{"formula": "Ti_In near the a-Al2O3/a-In3GaZn2O8 interface", "case": "distance from interface 1 into the amorphous In3GaZn2O8: 2.3 Å", "xc": "TASK", "remark": "one site in one model; shallow levels aren't counted", "stable defect charge from VBM to CBM of amorphous In3GaZn2O8 [e]": 1}
{"formula": "Sn on In's site with added H near the interface of amorphous HfO2 on amorphous In3GaZn2O8", "case": "3.1 Å into the amorphous In3GaZn2O8 from interface 1", "xc": "HSE06 hybrid DFT", "remark": "one site in one model; shallow levels aren't counted", "stable defect charge from VBM to CBM of amorphous In3GaZn2O8 [e]": 2}